r²SCAN predicts that K2Al2Sb2O7 (P-3m1, No. 164) has an rms displacement of K along c at 298 K of 0.133 Å, a square root of the mean-square displacement (MSD) of K along an axis normal to c at 298 K of 0.137 Å, an rms displacement of Al along c at 298 K of 0.114 Å, a square root of the mean-square displacement (MSD) of Al along an axis normal to c at 298 K of 0.086 Å, an rms displacement of Sb along c at 298 K of 0.101 Å and a square root of the mean-square displacement (MSD) of Sb along an axis normal to c at 298 K of 0.099 Å. r²SCAN predicts that Mg2V2O7 (C2/m) has an rms displacement u_rms of O along [100] at T = 298 K of 0.126 Å, a b-axis RMS displacement of O at 298 K of 0.108 Å and an rms displacement of O along c at 298 K of 0.111 Å. r²SCAN gives SrZnOTe (P63mc, No. 186) an rms displacement of Sr along c at 298 K of 0.108 Å, a square root of the mean-square displacement (MSD) of Sr along an axis normal to c at 298 K of 0.096 Å, an rms displacement of Zn along c at 298 K of 0.102 Å, a square root of the mean-square displacement (MSD) of Zn along an axis normal to c at 298 K of 0.114 Å, an rms displacement of O along c at 298 K of 0.100 Å and a square root of the mean-square displacement (MSD) of O along an axis normal to c at 298 K of 0.106 Å. r2SCAN+U gives CaMnO2 (Pmmn, No. 59) an rms displacement u_rms of Ca along [100] at T = 298 K of 0.069 Å, a b-axis RMS displacement of Ca at 298 K of 0.069 Å, an rms displacement of Ca along c at 298 K of 0.072 Å, an rms displacement u_rms of Mn along [100] at T = 298 K of 0.080 Å, a b-axis RMS displacement of Mn at 298 K of 0.093 Å and an rms displacement of Mn along c at 298 K of 0.076 Å.